First-principles data

rhombohedral Ac₂GeI₂ in R-3m, As(Ge), 1 of 7 replaced / HLE16 (remark: doubtful: the moment doesn't fit the electron count, so bands are partly filled on this k-mesh) / net spin moment of the cell 0.502 μB / largest spin moment on one atom 0.039 μB
monoclinic NaMn₃O₆ in C2/m, F(O) (site 1 of 2), 1 of 18 replaced / r²SCAN+rVV10 (remark: doubtful: the cells may differ in a second way, such as a distortion that only some of them made, so their differences needn't come from the stated change) / net spin moment of the cell 29 μB / largest spin moment on one atom 3.437 μB
cubic Mg₂GeO₄ in Fd-3m, Br(O), 1 of 32 replaced / TASK / net spin moment of the cell 1 μB / largest spin moment on one atom 0.334 μB
cubic Ca₂NH in Fd-3m, neutral Hᵢ, 32-atom host supercell / TASK / net spin moment of the cell 1 μB / largest spin moment on one atom 0.138 μB
Rb6HgS4 in P63mc, Br substituting for S (8-fold site), 1 in 16 / HSE06 hybrid DFT (remark: doubtful) / net spin moment of the cell 0.999 μB
rhombohedral BiAlO₃, Te(Al), 1 of 8 replaced / DFT (PBEsol) / net spin moment of the cell 1 μB / largest spin moment on one atom 0.149 μB
triclinic SrBiAsO₅ in P-1, Cl(O) (site 5 of 5), 1 of 30 replaced / MGGAC / net spin moment of the cell 1.028 μB / largest spin moment on one atom 0.279 μB
monoclinic SrAl₄O₇ in C2/c, In(Sr), 1 of 4 replaced / r2SCAN meta-GGA / net spin moment of the cell 1 μB / largest spin moment on one atom 0.322 μB
monoclinic Rb₃KZn₂Ge₂ in Pm, Sr(Rb) (site 3 of 3), 1 of 12 replaced / r2SCAN meta-GGA (remark: doubtful) / net spin moment of the cell 0.254 μB / largest spin moment on one atom 0.016 μB
tetragonal MgAl₂Se₄ in P-42m, As(Se), 1 of 16 replaced / AM05 / net spin moment of the cell 0.999 μB / largest spin moment on one atom 0.333 μB
monoclinic BaPtAs₂O₈ in C2/m, Sn(As), 1 of 6 replaced / SOGGA / net spin moment of the cell 1 μB / largest spin moment on one atom 0.305 μB
TlSe-type InGaTe₂ in I4/mcm, Co(Ga), 1 of 8 replaced / vdW-DF2 (remark: doubtful: the moment doesn't fit the electron count, so bands are partly filled on this k-mesh) / net spin moment of the cell 2.888 μB / largest spin moment on one atom 1.993 μB
monoclinic NaZr₂TiF₁₁ in C2/m, O(F) (site 1 of 5), 1 of 22 replaced / r2SCAN meta-GGA / net spin moment of the cell 3 μB / largest spin moment on one atom 1.137 μB
Y2Cu2Te in P-6m2, Mn substituting for Cu (site 2 of 2), 25% Mn / DFT-LDA (remark: doubtful) / net spin moment of the cell 2.461 μB
monoclinic LaZnF₅ in C2/c, neutral Va(Zn), 28-atom host supercell / r²SCAN+rVV10 / net spin moment of the cell 2 μB / largest spin moment on one atom 0.279 μB
triclinic Y₇RuO₁₂ in P-1, widely separated impurity pair / WC / net spin moment of the cell 2 μB / largest spin moment on one atom 0.734 μB
cubic Sr₂CoTaO₆ in Fm-3m, Rb(Sr), 1 of 8 replaced / TASK (remark: doubtful: the cells may be in different spin or electronic states, so their differences needn't come from the stated change) / net spin moment of the cell 17 μB / largest spin moment on one atom 3.179 μB
tetragonal Ba₂SeTe in P4/mmm, neutral Va(Ba) (next to 4 Se and 2 Te), 32-atom host supercell / HLE17 / net spin moment of the cell 2 μB / largest spin moment on one atom 0.209 μB
tetragonal Ba₂In₂O₅ in P4/mmm, Ge(In), 25% Ge-doped / r²SCAN+rVV10 (remark: doubtful) / net spin moment of the cell 0.375 μB / largest spin moment on one atom 0.032 μB
orthorhombic Cd₂GeAs₄ in Pnma, Mn(Cd), 1 of 8 replaced / r²SCAN+rVV10 / net spin moment of the cell 5 μB / largest spin moment on one atom 4.359 μB
monoclinic Bi₆O₃GeS₅ in Cm, widely separated impurity pair / r2SCAN meta-GGA (remark: doubtful: the moment doesn't fit the electron count, so bands are partly filled on this k-mesh) / net spin moment of the cell 2.124 μB / largest spin moment on one atom 0.663 μB
rhombohedral Ag₂Cr₃TaS₈ in R-3m, neutral Cr(Ag), 28-atom host supercell / r²SCAN+rVV10 / net spin moment of the cell 23 μB / largest spin moment on one atom 3.601 μB
orthorhombic Rb₂SnTe₅ in Fmmm, Sb(Te) (6-fold site), 1 of 20 replaced / DFT (PBEsol) / net spin moment of the cell 1 μB / largest spin moment on one atom 0.275 μB
Ge₂AlTaO₆, Cu(Ge) in a sheet, 1 of 6 replaced / PBEsol+SOC / net spin moment of the cell 0.982 μB / largest spin moment on one atom 0.442 μB / largest orbital moment on one atom, in size 0.602 μB